DFT results

| Formula | Symmetry | System | Method | Remark | Result |
|---|---|---|---|---|---|
| PtBa₈N₂ | #12 | - | r²SCAN+rVV10 | - | (ρλ)_max (worst transport axis) 136 ×10⁻¹⁶ Ω m²; transport spin polarization Pt -5 % |
| GaPd₈As₂ | #71 | - | r2SCAN | - | elastic modulus c11 213 GPa; elastic modulus c12 122 GPa; elastic modulus c13 161 GPa; elastic modulus c22 224 GPa; elastic modulus c23 114 GPa; elastic modulus c33 180 GPa |
| Sn₃GaPd₄La₂ | #115 | - | r2SCAN | - | bare Drude plasma energy 4.33 eV; smallest principal Drude plasma energy ħω_p 3.44 eV; position of the lowest plasmon resonance 12.59 eV; LSPR quality factor −ε′/ε″ (λ = 633 nm) 0.45; αs (opaque sample) 40 %; visible transmittance T_vis at a film thickness of 10 nm 40 % |
| C₅H₇Cl₃N₂O | #14 | - | r²SCAN+rVV10 | - | calculated band-gap energy 2.6 eV |
| Ga₃AgSr₂ | #69 | - | r2SCAN | - | ε″ (interband, 3 eV) 6.7; ε″ (interband, 5 eV) 5.2 |
| Ir₆HfMg₅ | #65 | - | r2SCAN | - | real part of the dielectric function at 633 nm -1.8; imaginary part of the dielectric constant at a wavelength of 633 nm 15 |
| MgSr₆Ba | #38 | - | r2SCAN | - | ωp 1.58 eV; Fermi velocity vF (rms) 2.70 ×10⁵ m/s; interconnect figure of merit ρλ 57.0 ×10⁻¹⁶ Ω m²; lowest Drude plasma frequency 1.19 eV; maximum plasma frequency 1.94 eV; figure of merit ρλ along the optimal transport axis 40.5 ×10⁻¹⁶ Ω m² |
| RuCo₄Hf₅ | #123 | - | r2SCAN | - | mean atomic volume 16 A^3/atom |
| Ir₂USi₂ | #129 | 193Ir Mössbauer parameters | r2SCAN | - | average isomer shift relative to Ir metal 0.68 mm/s |
| PtCa₂Ge₃ | #8 | - | r2SCAN | - | (ρλ)_max (worst transport axis) 68.4 ×10⁻¹⁶ Ω m² |
| SrMg2Au2In | P-3m1 | - | r2SCAN | - | ε″ (interband, 3 eV) 7.4; ε″ (interband, 5 eV) 3.9 |
| AgInGa6 | Pmm2 | - | r2SCAN | metallic, and in good metals electrons carry most of the heat | B/G ratio 3.39; longitudinal speed of sound 3.48 km s⁻¹; transverse sound velocity 1.60 km s⁻¹; average sound velocity 1.80 km s⁻¹; Debye temperature 201 K; minimal lattice thermal conductivity (k_min) 0.52 W/(m K) |